| compound | space group | case | method | remark | result |
|---|---|---|---|---|---|
| reaction Ir(CH2CHCH2)3(g) + 21/2 chd(g) → Ir(s) + 21/2 C6H6(g) + 9 CH4(g) | - | chd: 1,3-cyclohexadiene | ωB97M(2) with measured sublimation enthalpies | the same calculation in ωB97M-V missed its lab check | enthalpy of reaction at 298 K -11.81 eV |
| amorphous In-Ga-Zn-O (In:Ga:Zn = 1:3:2) | - | O atom (bonded to 2 Ga and 2 Zn; to 2 Ga and 1 Zn without the defect; 3.79 Å from the defect) at an O vacancy (charge +2; the missing O was bonded to 2 Ga; nearest metals Ga at 1.6 Å, Ga at 2.7 Å, Zn at 2.8 Å, Ga at 3.1 Å and In at 3.5 Å) | r²SCAN | not checked against measurements; a learned potential made the glass; includes a lasting rearrangement of the glass; without the cell's charged background, about 0.2 eV higher per unit of positive charge; with the core hole its sign may differ | ΔEB(O 1s, initial state) with respect to the pristine-film O average 0.03 eV; initial-state contribution to the O 1s binding energy shift, referenced to the same atom with no defect present 0.26 eV |
| CH₃N(CH)NH₂(a) → CH₃NCH(a) + NH₂(a) on the tungsten (110) surface | - | - | RPBE//rev-vdW-DF2 | not checked against measurements | ΔEr (each adsorbed species calculated separately) -2.41 eV |
| Si(100)-(2×1) in the aligned arrangement of OH and H, one of each per dimer, the OH all on the same side of the row | - | recoil ejection of Si from the surface, Si kicked along the outward surface normal, bonded by 4 Si-Si bonds, 3.26 Å beneath the topmost atom, 1.18 nm² supercell, T = 0 K | r²SCAN | this method missed its lab check on differences between elements' cohesive energies | energy cost of removing a neutral silicon atom with all atomic positions fixed 9.02 eV |
| transition state of the gas-phase protolysis Ir(EtCp)(CO)2 + HCl → IrCl(CO)2 + EtCpH | - | singlet path; EtCpH: 1-ethylcyclopentadiene | ωB97X-D3(BJ) | - | unsigned imaginary frequency νi 1035 1/cm; net Hirshfeld charge on the first reactant moiety 0.42 e |
| first transition state in the aqueous cleavage of the Hf-N bond of HfF₃-NHHf(OH)₃ (a cluster model of the oxidised surface of a nitride of Hf) by HCl | - | 3 further explicit waters, etchant at 1 mol/L, its parts already together, a path on which the metal first binds the new group; at this point: Hf-Cl forms | ωB97M-V/SMD//B3LYP-D4 | - | Hf-N Wiberg bond order (bond to the leaving group) 0.44; partial charge on the central Hf from IAO population analysis 1.86 e; leaving-nitrogen IAO charge -0.98 e; Wiberg bond order of the Hf–Cl bond being formed 0.11 |
| BP (space group F-43m) doped with Te to 2.7×10²¹ cm⁻³ (6.25% substitution of P) | - | neutral dopants arranged periodically, fixed undoped r2SCAN cell, without spin-orbit interaction | HSE06 on r²SCAN geometries | this method missed its lab check | theoretical shift in band-gap energy when the undoped host is given as many electrons, balanced by a uniform positive background charge -0.070 eV; optical mass of the pristine host at the same free-electron density with compensating jellium 0.426 m_0; unscreened plasma energy ħω_p of the undoped host at the same electron density in jellium 2.95 eV |
| rhombohedral GaInZnO₄ | No. 160 | gold-on-indium substitution (Au_In), ordered cell, neutral defect density 1e20 cm⁻³ | HSE06 (partly with r²SCAN force constants) + T-matrix and Boltzmann transport | the same calculation in r2SCAN missed its lab check; the real, disordered material conducts heat much less well | ⟨τph-def⁻¹⟩ at 0.5 THz (mass difference only) 0.0079 ns⁻¹; ⟨τph-def⁻¹⟩ at 1 THz (mass difference only) 0.14 ns⁻¹; ⟨τph-def⁻¹⟩ at 1.5 THz (mass difference only) 0.99 ns⁻¹; ⟨τph-def⁻¹⟩ at 2 THz (mass difference only) 8.1 ns⁻¹; ⟨τph-def⁻¹⟩ at 3 THz (mass difference only) 17 ns⁻¹; ⟨τph-def⁻¹⟩ at 4 THz (mass difference only) 33 ns⁻¹ |
| aqueous scission of the gallium–oxygen bond in GaCl₂(H₂O)-OGa(OH)₂(H₂O) (a molecular model for Ga₂O₃) by HF in the presence of H₃O⁺ | - | microsolvated by 3 additional H2O, c(preassociated etchant) = 1 mol/L, entering ligand first adds to the metal center | PBE0-D3(BJ)/SMD//B3LYP-D4 | this method missed its lab check; no saddle was found, so a constrained structure stands in for it; includes the metal's uptake of water; the metal may hold too few waters; forms with a further bridge, which can be much lower, were left out | relative free energy of TS2 at 25 °C (Ga-O cleavage, separated reactants taken as zero) -10.6 kJ/mol |
| monoclinic HfO2 | P21/c | Ti on Hf's site next to Zr on Hf's site, charge +1, spin 1/2, about C1 symmetry, nucleus: Zr with 7 O at 2.03 to 2.24 Å, part of the defect, 2.24 Å from the atom with the most spin | HSE06 | - | local spin population from Voronoi analysis -0.011 electrons; s-projected spin magnetization within the atom's PAW sphere -0.002 electrons; integrated p spin density inside the atomic PAW sphere -0.001 electrons; integrated d spin density inside the atomic PAW sphere -0.008 electrons |
| bare anatase TiO₂(001) | - | etch step CF4(g) → CF3 (on 1 O and 1 Ti) + F (on 1 Ti), with the surface's Ti-O parted (CF4 breaking its C-F bond), 1.28 nm² slab cell | r²SCAN+rVV10 | not checked against measurements; a higher saddle may lie on the way; the saddle covers only a later part of the step; the saddle covers only part of the step; the surface is metastable, as it has a lower form | barrier height for the reverse reaction 4.07 eV |
| single HfSe₂ sheet on a polar monolayer Ga₂Se₃ substrate of the α-In₂Se₃ structure type | - | 1×1 HfSe₂ on the tetrahedral side of a 1×1 polar layer strained to match, P toward HfSe₂ | HSE06-D3(BJ) on r²SCAN+rVV10 geometries | not checked against measurements | electrostatic potential offset of the upper vacuum from the lower vacuum 1.328 V |
| h-BN | P63/mmc | vacancy of N, net spin 0 μB at charge +1 and 1 μB at charge 0 | r²SCAN | such energies were too low in their lab check | vertical photoluminescence energy for electron capture at charge +1 1.48 eV; vertical photoionisation energy for electron release from charge state 0 2.92 eV; photon energy of vertical emission on hole capture at charge 0, if radiative 1.87 eV; vertical optical ionization energy, hole to the valence band, initial charge state +1 3.30 eV |
| α-cristobalite SiO₂(101) slab bearing 4.9 single silanols (≡Si-OH) per square nanometer of surface | - | band of the rock of CH3 bonded to Si (mixed with the bend of OH bonded to Si; the highest in wavenumber of 3 such; 4 modes per cell) at the reacting site after the step O-H* + SiMe3(NMe2) → O-SiMe3* + HNMe2, 1.6 nm² per periodic cell | r²SCAN+rVV10 | such values missed their lab check in r2SCAN+rVV10; the product may have lower forms | harmonic wavenumber of the lowest mode in the band 852 1/cm; highest harmonic normal-mode frequency within the band 893 1/cm; harmonic wavenumber ν̃ probed by a surface-normal electric field 892 1/cm; harmonic wavenumber for an electric field parallel to the surface 871 1/cm |
| ordered Hf₀.₅Zr₀.₅O₂ | No. 7 | tantalum–nitrogen defect pair (Ta_Hf–N_O), polar orthorhombic phase, Hf and Zr in alternate (001) planes, charge +1, spin 1/2, on the O site with 2 Hf and 1 Zr at a mean 2.11 Å, about C1 symmetry, nucleus: Ta with 1 N at 2.00 Å and 6 O at 2.01 to 2.17 Å, part of the defect, 2.0 Å from the atom with the most spin | HSE06 | transition-metal guests' couplings missed their lab check; this charge is never the stable one; the PAW potential made test molecules' isotropic parts too large; the isotropic part lacks core polarization; in a test radical the isotropic part was over 25% off the all-electron value | A_iso(¹⁸¹Ta) -83.1 MHz |
| perovskite BaTiO3 with 2 K for Ba and 2 Nb for Ti in 8 formula units | - | one quasi-random cell, stress-free, space group Cm, pseudocubic axes a ≤ b ≤ c, single domain at 0 K and fixed strain | r²SCAN+rVV10 with PBEsol's Born charges and ε∞ | this method missed its lab check; the cell is polar, so this may be a frozen ferroelectric's response | mean static dielectric constant ε0 108; εa(0) 144; static εr along b 144; static relative permittivity along the c axis 36.6 |